DFT results

Calculations on tetragonal SrRh<sub>2</sub>Zn<sub>2</sub> (#139) with r²SCAN yield a 400–700 nm absorption cross section per volume of a sphere in water in the small-particle limit of 24 μm²/μm³ and a 700–1350 nm absorption cross section per volume of a sphere in water in the small-particle limit of 6.2 μm²/μm³.
With r²SCAN, we obtain for monoclinic Zr<sub>3</sub>InS (#12) a 400–700 nm absorption cross section per volume of a sphere in water in the small-particle limit of 15 μm²/μm³ and a 700–1350 nm absorption cross section per volume of a sphere in water in the small-particle limit of 5.7 μm²/μm³.
Calculations on tetragonal PaMn<sub>2</sub>Si<sub>2</sub>C (#123) with r²SCAN yield a 400–700 nm absorption cross section per volume of a sphere in water in the small-particle limit of 14 μm²/μm³ and a 700–1350 nm absorption cross section per volume of a sphere in water in the small-particle limit of 5.2 μm²/μm³.
With r²SCAN, we obtain for Sr2Rh2CuGe3 (Amm2) a 400–700 nm absorption cross section per volume of a sphere in water in the small-particle limit of 21 μm²/μm³ and a 700–1350 nm absorption cross section per volume of a sphere in water in the small-particle limit of 5.5 μm²/μm³.
With r2SCAN+rVV10, we obtain for Y8CTe3S3 (R-3m) a 400–700 nm absorption cross section per volume of a sphere in water in the small-particle limit of 24 μm²/μm³ and a 700–1350 nm absorption cross section per volume of a sphere in water in the small-particle limit of 8.8 μm²/μm³.
Calculations on MnRhZn6 (P-6m2) with r²SCAN yield a 400–700 nm absorption cross section per volume of a sphere in water in the small-particle limit of 14 μm²/μm³ and a 700–1350 nm absorption cross section per volume of a sphere in water in the small-particle limit of 5.5 μm²/μm³.
With r²SCAN, we obtain for cubic Er<sub>3</sub>Ni<sub>6</sub>Si<sub>2</sub> (#229) a 400–700 nm absorption cross section per volume of a sphere in water in the small-particle limit of 18 μm²/μm³ and a 700–1350 nm absorption cross section per volume of a sphere in water in the small-particle limit of 3.7 μm²/μm³.
With r²SCAN, we obtain for hexagonal UCoAl<sub>4</sub> (#189) a 400–700 nm absorption cross section per volume of a sphere in water in the small-particle limit of 12 μm²/μm³ and a 700–1350 nm absorption cross section per volume of a sphere in water in the small-particle limit of 3.8 μm²/μm³.
Calculations on orthorhombic LaPd<sub>2</sub>Cu<sub>3</sub> (#65) with r²SCAN yield a 400–700 nm absorption cross section per volume of a sphere in water in the small-particle limit of 17 μm²/μm³ and a 700–1350 nm absorption cross section per volume of a sphere in water in the small-particle limit of 4.6 μm²/μm³.
Calculations on VFe4Rh (F-43m) with r²SCAN yield a 400–700 nm absorption cross section per volume of a sphere in water in the small-particle limit of 12 μm²/μm³ and a 700–1350 nm absorption cross section per volume of a sphere in water in the small-particle limit of 3.7 μm²/μm³.
Calculations on MAX-phase Zr<sub>2</sub>InN with r²SCAN yield a 400–700 nm absorption cross section per volume of a sphere in water in the small-particle limit of 15 μm²/μm³ and a 700–1350 nm absorption cross section per volume of a sphere in water in the small-particle limit of 4.8 μm²/μm³.
Calculations on SrMg2Zn2In2 (R-3m) with r²SCAN yield a 400–700 nm absorption cross section per volume of a sphere in water in the small-particle limit of 11 μm²/μm³ and a 700–1350 nm absorption cross section per volume of a sphere in water in the small-particle limit of 4.0 μm²/μm³.
Calculations on orthorhombic Y<sub>5</sub>As<sub>4</sub>Se (#71) with r²SCAN yield a 400–700 nm absorption cross section per volume of a sphere in water in the small-particle limit of 9.7 μm²/μm³ and a 700–1350 nm absorption cross section per volume of a sphere in water in the small-particle limit of 9.5 μm²/μm³.
Calculations on SrAuSn2 (P21/m) with r²SCAN yield a 400–700 nm absorption cross section per volume of a sphere in water in the small-particle limit of 16 μm²/μm³ and a 700–1350 nm absorption cross section per volume of a sphere in water in the small-particle limit of 7.2 μm²/μm³.
Calculations on rhombohedral La<sub>4</sub>MgZn<sub>2</sub>Ga (#166) with r²SCAN yield a 400–700 nm absorption cross section per volume of a sphere in water in the small-particle limit of 18 μm²/μm³ and a 700–1350 nm absorption cross section per volume of a sphere in water in the small-particle limit of 4.8 μm²/μm³.
With r2SCAN+rVV10, we obtain for monoclinic BaSrAs<sub>4</sub> (#6) a 400–700 nm absorption cross section per volume of a sphere in water in the small-particle limit of 9.1 μm²/μm³ and a 700–1350 nm absorption cross section per volume of a sphere in water in the small-particle limit of 3.5 μm²/μm³.
Calculations on orthorhombic Cu<sub>6</sub>InAl (#25) with r²SCAN yield a 400–700 nm absorption cross section per volume of a sphere in water in the small-particle limit of 27 μm²/μm³ and a 700–1350 nm absorption cross section per volume of a sphere in water in the small-particle limit of 1.2 μm²/μm³.
Calculations on tetragonal ScW<sub>2</sub>Al<sub>4</sub> (#139) with r²SCAN yield a 400–700 nm absorption cross section per volume of a sphere in water in the small-particle limit of 16 μm²/μm³ and a 700–1350 nm absorption cross section per volume of a sphere in water in the small-particle limit of 6.1 μm²/μm³.
Calculations on YNi4Cu (P-6m2) with r²SCAN yield a 400–700 nm absorption cross section per volume of a sphere in water in the small-particle limit of 17 μm²/μm³ and a 700–1350 nm absorption cross section per volume of a sphere in water in the small-particle limit of 4.1 μm²/μm³.
Calculations on hexagonal Ba<sub>2</sub>Sr<sub>3</sub>InAl<sub>5</sub> (#187) with r²SCAN yield a 400–700 nm absorption cross section per volume of a sphere in water in the small-particle limit of 20 μm²/μm³ and a 700–1350 nm absorption cross section per volume of a sphere in water in the small-particle limit of 7.5 μm²/μm³.
With r²SCAN, we obtain for WMoB (Fmmm) a 400–700 nm absorption cross section per volume of a sphere in water in the small-particle limit of 11 μm²/μm³ and a 700–1350 nm absorption cross section per volume of a sphere in water in the small-particle limit of 5.4 μm²/μm³.
Calculations on tetragonal Zr<sub>3</sub>InN (#127) with r²SCAN yield a 400–700 nm absorption cross section per volume of a sphere in water in the small-particle limit of 14 μm²/μm³ and a 700–1350 nm absorption cross section per volume of a sphere in water in the small-particle limit of 5.4 μm²/μm³.
Calculations on YbRh3B2 (P6/mmm) with r²SCAN yield a 400–700 nm absorption cross section per volume of a sphere in water in the small-particle limit of 16 μm²/μm³ and a 700–1350 nm absorption cross section per volume of a sphere in water in the small-particle limit of 6.0 μm²/μm³.
With r²SCAN, we obtain for SrIrCuGa (R3m) a 400–700 nm absorption cross section per volume of a sphere in water in the small-particle limit of 21 μm²/μm³ and a 700–1350 nm absorption cross section per volume of a sphere in water in the small-particle limit of 5.4 μm²/μm³.